DFT results

Within PBE+D3, MgCd3Te4 (space group P3m1) is found to have a theoretical smallest direct gap of 1.184 eV. Within GGA-PBE, HgS2Zn (space group R-3m, no. 166) (same cell size and shape as CdZnS2) is found to have a theoretical band gap of 0.00 eV.